First-principles data

Compound & System & Functional & Remark & Result \\
\hline
amorphous-phase Ga2O3 & O atom (bonded to 3 Ga; 3.66 Å from the defect) at an O vacancy (charge +2; the missing O was bonded to 3 Ga; nearest metals Ga at 1.9 Å, Ga at 2.2 Å, Ga at 2.9 Å, Ga at 3.0 Å and Ga at 3.2 Å) & DFT (r2SCAN) & such values missed their lab check; a learned potential made the glass; includes a lasting rearrangement of the glass & oxygen-17 quadrupolar coupling C_Q 4.94 MHz; EFG tensor asymmetry 0.25 \\
In-Zn-O in the amorphous phase (In:Zn at. ratio 1:3) & O atom (bonded to 2 In and 2 Zn; 3.84 Å from the defect) at an O vacancy holding one H (charge +1; as H on metal; the missing O was bonded to 3 In and 1 Zn; nearest metals In at 2.0 Å, In at 2.3 Å, Zn at 2.6 Å, In at 2.7 Å and In at 3.6 Å) & DFT (r2SCAN) & such values missed their lab check; a learned potential made the glass & oxygen-17 quadrupolar coupling C_Q 1.75 MHz; EFG tensor asymmetry 0.67 \\
amorphous mixed oxide of indium, gallium and zinc in the atomic proportions 3:2:1 & O atom (bonded to 2 In and 1 Ga; 3.00 Å from the defect) at an O vacancy (charge +2; the missing O was bonded to 2 In, 1 Ga and 1 Zn; nearest metals In at 2.5 Å, Zn at 2.5 Å, In at 2.6 Å, Ga at 3.1 Å and Ga at 3.1 Å) & HSE06 on r2SCAN geometries & such values missed their lab check; a learned potential made the glass & oxygen-17 quadrupolar coupling C_Q 6.55 MHz \\
amorphous In-Ga oxide (In:Ga = 1:1) & O atom (bonded to 4 In; 3.83 Å from the defect) at an O vacancy (charge 0; the missing O was bonded to 3 In and 1 Ga; nearest metals In at 1.7 Å, Ga at 1.8 Å, In at 2.2 Å, In at 2.6 Å and Ga at 3.0 Å) & LAK on r2SCAN geometries & such values missed their lab check; a learned potential made the glass & oxygen-17 quadrupolar coupling C_Q 2.32 MHz \\
amorphous In-Ga oxide (In:Ga = 1:5) & O atom (bonded to 1 In and 2 Ga; 3.86 Å from the defect) at an O vacancy holding two H (charge 0; as two H on metals; the missing O was bonded to 1 In and 2 Ga; nearest metals Ga at 2.0 Å, In at 2.0 Å, Ga at 2.4 Å, Ga at 3.0 Å and Ga at 3.2 Å) & DFT (r2SCAN) & such values missed their lab check; a learned potential made the glass & oxygen-17 quadrupolar coupling C_Q 5.55 MHz; EFG tensor asymmetry 0.23 \\
In-Ga-O in the amorphous phase (In:Ga at. ratio 2:1) & O atom (bonded to 2 In and 1 Ga; 3.02 Å from the defect) at an O vacancy with one H 4.1 Å away (charge -1; as H on metal; the missing O was bonded to 1 In and 2 Ga; the metals nearest to the vacant site are In at 1.6 Å, In at 1.6 Å, In at 2.9 Å, In at 3.2 Å and Ga at 3.5 Å) & LAK on r2SCAN geometries & such values missed their lab check; a learned potential made the glass; metals trap two of the electrons, and in HSE06 such forms are almost never as stable as charge +1 & oxygen-17 quadrupolar coupling C_Q 4.19 MHz \\
amorphous mixed oxide of indium, gallium and zinc in the atomic proportions 5:1:3 & O atom (bonded to 3 In and 1 Zn at 1.94 to 2.29 Å), defect-free, quenched sample 6 & DFT (r2SCAN) & such values missed their lab check; a learned potential made the glass & oxygen-17 quadrupolar coupling C_Q 2.55 MHz; EFG tensor asymmetry 0.56 \\
Ga-Zn-O in the amorphous phase (Ga:Zn at. ratio 1:1) & O atom (bonded to 2 Ga and 2 Zn; 3.49 Å from the defect) at interstitial H (charge +1; as a hydroxyl; nearest metals Zn at 2.3 Å, Ga at 2.6 Å, Ga at 2.6 Å, Zn at 2.6 Å and Zn at 2.7 Å) & HSE06 on r2SCAN geometries & such values missed their lab check; a learned potential made the glass; the sign means little, as η is near 1 & oxygen-17 quadrupolar coupling C_Q -2.25 MHz \\
amorphous mixed oxide of indium, gallium and zinc in the atomic proportions 1:3:2 & O atom (bonded to 2 In and 1 Ga at 1.83 to 2.20 Å), defect-free, quenched sample 8 & DFT (r2SCAN) & such values missed their lab check; a learned potential made the glass & oxygen-17 quadrupolar coupling C_Q 3.49 MHz; EFG tensor asymmetry 0.42 \\
amorphous Ga-Zn oxide (Ga:Zn = 2:1) & O atom (bonded to 2 Ga and 1 Zn at 1.81 to 2.03 Å), defect-free, quenched sample 7 & DFT (r2SCAN) & such values missed their lab check; a learned potential made the glass & oxygen-17 quadrupolar coupling C_Q -4.40 MHz; EFG tensor asymmetry 0.74 \\
Ga-Zn-O in the amorphous phase (Ga:Zn at. ratio 1:5) & O atom (bonded to 1 Ga and 2 Zn; 2.99 Å from the defect) at interstitial H (charge -1; as a hydroxyl; nearest metals Ga at 2.3 Å, Zn at 2.6 Å, Zn at 2.7 Å, Ga at 2.7 Å and Ga at 3.4 Å) & DFT (r2SCAN) & such values missed their lab check; a learned potential made the glass; metals trap two of the electrons, and in HSE06 such forms are almost never as stable as charge +1 & oxygen-17 quadrupolar coupling C_Q 5.07 MHz; EFG tensor asymmetry 0.49 \\
amorphous Ga-Zn oxide (Ga:Zn = 5:1) & O atom (bonded to 3 Ga; 3.91 Å from the defect) at interstitial H (charge -1; as a hydroxyl; nearest metals Ga at 2.3 Å, Ga at 2.4 Å, Ga at 2.6 Å, Ga at 2.7 Å and Zn at 3.1 Å) & HSE06 on r2SCAN geometries & such values missed their lab check; a learned potential made the glass; metals trap two of the electrons & oxygen-17 quadrupolar coupling C_Q 5.07 MHz \\
In-Zn-O in the amorphous phase (In:Zn at. ratio 1:2) & O atom (bonded to 2 In and 2 Zn; 3.74 Å from the defect) at an O vacancy holding two H (charge +2; as one H on metal and a hydroxyl; the missing O was bonded to 2 In and 1 Zn; nearest metals Zn at 1.9 Å, In at 2.0 Å, In at 2.0 Å, In at 3.2 Å and Zn at 3.9 Å) & LAK on r2SCAN geometries & such values missed their lab check; a learned potential made the glass & oxygen-17 quadrupolar coupling C_Q -2.21 MHz \\
amorphous mixed oxide of indium, gallium and zinc in the atomic proportions 2:3:1 & O atom (bonded to 1 In and 2 Ga; 2.71 Å from the defect) at interstitial H (charge +1; as a hydroxyl; nearest metals Ga at 2.4 Å, Ga at 2.6 Å, In at 2.7 Å, Ga at 2.8 Å and Ga at 3.0 Å) & DFT (r2SCAN) & such values missed their lab check; a learned potential made the glass & oxygen-17 quadrupolar coupling C_Q 4.03 MHz; EFG tensor asymmetry 0.54 \\
amorphous mixed oxide of indium, gallium and zinc in the atomic proportions 5:1:6 & O atom (bonded to 1 In and 2 Zn; 3.46 Å from the defect) at an O vacancy with one H 2.5 Å away (charge -1; as H on metal; the missing O was bonded to 3 In; the metals nearest to the vacant site are In at 1.9 Å, In at 2.2 Å, In at 2.4 Å, In at 2.5 Å and Ga at 3.6 Å) & LAK on r2SCAN geometries & such values missed their lab check; a learned potential made the glass; it may ionize in a larger cell; metals trap two of the electrons, and in HSE06 such forms are almost never as stable as charge +1; includes a lasting rearrangement of the glass; the sign means little, as η is near 1 & oxygen-17 quadrupolar coupling C_Q -3.09 MHz \\
amorphous mixed oxide of indium, gallium and zinc in the atomic proportions 1:4:1 & O atom (bonded to 2 Ga and 1 Zn at 1.82 to 1.93 Å), defect-free, quenched sample 6 & DFT (r2SCAN) & such values missed their lab check; a learned potential made the glass & oxygen-17 quadrupolar coupling C_Q 5.97 MHz; EFG tensor asymmetry 0.79 \\
amorphous In-Ga-Zn oxide (In:Ga:Zn = 10:1:1) & O atom (bonded to 3 In and 1 Zn; 2.90 Å from the defect) at interstitial H (charge +1; as a hydroxyl; nearest metals In at 2.5 Å, In at 2.6 Å, In at 2.6 Å, In at 2.7 Å and In at 3.2 Å) & DFT (r2SCAN) & such values missed their lab check; a learned potential made the glass & oxygen-17 quadrupolar coupling C_Q 2.50 MHz; EFG tensor asymmetry 0.27 \\
amorphous InGaZnO4 cooled from the melt at 270 K/ps & O atom (bonded to 3 In and 1 Zn; 3.08 Å from the defect) at an O vacancy with one H 4.0 Å away (charge +1; as H on metal; the missing O was bonded to 1 In and 2 Zn; the metals nearest to the vacant site are Zn at 1.8 Å, In at 2.2 Å, Zn at 2.3 Å, In at 2.8 Å and Ga at 3.1 Å) & HSE06 on r2SCAN geometries & such values missed their lab check; a learned potential made the glass; includes a lasting rearrangement of the glass; the sign means little, as η is near 1 & oxygen-17 quadrupolar coupling C_Q -2.08 MHz \\
In-Ga-O in the amorphous phase (In:Ga at. ratio 1:2) & O atom (bonded to 2 In and 2 Ga; 2.85 Å from the defect) at interstitial H (charge -1; as H on metal; nearest metals Ga at 1.7 Å, Ga at 1.9 Å, In at 3.3 Å, Ga at 3.4 Å and Ga at 3.4 Å) & DFT (r2SCAN) & such values missed their lab check; a learned potential made the glass; usually not the lowest form at this charge & oxygen-17 quadrupolar coupling C_Q -3.12 MHz; EFG tensor asymmetry 0.46 \\
amorphous mixed oxide of indium, gallium and zinc in the atomic proportions 1:1:4 & O atom (bonded to 1 In and 3 Zn at 1.93 to 2.12 Å), defect-free, quenched sample 5 & HSE06 on r2SCAN geometries & such values missed their lab check; a learned potential made the glass & oxygen-17 quadrupolar coupling C_Q 3.58 MHz \\
Ga-Zn-O in the amorphous phase (Ga:Zn at. ratio 1:2) & O atom (bonded to 2 Ga and 1 Zn at 1.83 to 2.03 Å) (the lower in coupling of 2 such), defect-free, quenched sample 6 & HSE06 on r2SCAN geometries & such values missed their lab check; a learned potential made the glass & oxygen-17 quadrupolar coupling C_Q 5.91 MHz \\
amorphous mixed oxide of indium, gallium and zinc in the atomic proportions 3:1:1 & O atom (neighbours Ga at 1.82 Å (which has 4 O), Zn at 2.04 Å (4 O), In at 2.20 Å (6 O), In at 2.64 Å (5 O); 2.39 Å from the defect) at interstitial H (charge -1; as H on metal; nearest metals Zn at 1.9 Å, In at 1.9 Å, In at 2.1 Å, In at 3.1 Å and In at 3.2 Å) & DFT (r2SCAN) & such values missed their lab check; a learned potential made the glass; usually not the lowest form at this charge; includes a lasting rearrangement of the glass; the sign means little, as η is near 1 & oxygen-17 quadrupolar coupling C_Q 1.88 MHz; EFG tensor asymmetry 0.94 \\
amorphous mixed oxide of indium, gallium and zinc in the atomic proportions 2:1:3 & O atom (bonded to 3 In and 1 Zn; 2.94 Å from the defect) at interstitial H (charge -1; as H on metal; nearest metals Zn at 1.7 Å, Zn at 1.7 Å, Zn at 2.6 Å, Zn at 2.7 Å and Zn at 3.0 Å) & HSE06 on r2SCAN geometries & such values missed their lab check; a learned potential made the glass; usually not the lowest form at this charge; includes a lasting rearrangement of the glass & oxygen-17 quadrupolar coupling C_Q -1.67 MHz \\
In-Zn-O in the amorphous phase (In:Zn at. ratio 2:1) & O atom (bonded to 2 In and 2 Zn at 2.01 to 2.42 Å), defect-free, quenched sample 7 & DFT (r2SCAN) & such values missed their lab check; a learned potential made the glass & oxygen-17 quadrupolar coupling C_Q -4.46 MHz; EFG tensor asymmetry 0.26 \\